First-principles data

Formula  System  Method  Remark  Log10 of the uptake rate on Ru(0001) over that on SiOCH (150 °C)  Log10 of the uptake rate on Ru(0001) over that on SiOCH (250 °C)  Log10 of the uptake rate on Ru(0001) over that on SiOCH (350 °C)
bare Ru(0001) versus methylated amorphous SiO2 (a model of SiOCH), with 2.8 Si-CH3 and 1.4 OH per nm²  initial uptake of bis(ethylcyclopentadienyl)ruthenium after the inhibitor (dimethylamino)trimethylsilane (100 Pa; a full layer wherever it stays), precursor at 10 Pa  transition-state theory on rev-vdW-DF2//r2SCAN+rVV10 (no better than guessing on published processes)  this method missed its lab check on sticking probabilities; first steps on ideal surfaces, not a film's selectivity; one patch of a glass that a learned potential made; the slab may have a lower form; this approach missed its lab check on selectivity; uptake on Ru(0001) is rough  22.1  16.6  13.2